Computed values

Ge2V (#62) was studied in MACE-MPA-0 (machine-learned potential), where its average volume per atom equals 15.3 Å³/atom.
hcp Ni (P63/mmc) was studied in GGA-PBE, where its bulk modulus B0 equals 194 GPa. Measurements on Ni (fcc, Fm-3m) find a bulk modulus of 188 GPa (0 K).
LaO3Sc (#156) was studied in GGA-PBE, where its D_calc equals 5.431 g/cc, its mean nearest-neighbour distance equals 2.197 Å, its unit-cell parameter a equals 3.711 Å, its lattice parameter c equals 5.945 Å and its Sc-site bond length averaged over the 4 nearest neighbours equals 2.112 Å. In the lab, LaO3Sc (perovskite, Pnma) shows a density of 5.786 g/cm³ (from unit-cell volume).
A 2D sheet of Se2SnTe2Zr was studied in DFT-LDA, where its D(E) averaged from about 0.2 eV below to about 0.2 eV above EF equals 0.245 states/eV per atom.